Calculated properties

Calculations on cadmium sulfide (P6_3mc, #186) with r2SCAN+rVV10 and r2SCAN yield an elastic tensor component C11 of 86.0 GPa, an elastic tensor component C12 of 55.9 GPa, an elastic tensor component C13 of 47.5 GPa, an elastic tensor component C33 of 95.0 GPa and an elastic tensor component C44 of 13.8 GPa.

With r2SCAN+rVV10, we obtain for Cu2CdSnTe2S2 (Fmm2, #42) (at T = 300 K) a cubic anharmonic force as a percentage of the harmonic force at classical thermal displacements of 22, a Γ_4ph as a percentage of Γ_total for heat-carrying phonons of 19 and a coherence contribution to lattice thermal conductivity in percent of 2.